formula	symmetry	system	method	remark	result
SrAl$_2$Ge$_2$	P-3m1	Ge 3d5/2 photoelectron line	HSE	The crystal has few states at the Fermi level, so the lifted electron may raise that level in the supercell, and the energy with it. In r2SCAN such crystals' lines lay up to 0.8 eV above those with the electron taken out	Fermi-referenced E$_B$ 28.34 eV
CaPtSi	P2$_1$3	-	PBEsol + SOC	-	highest phonon energy ħω_max 53 meV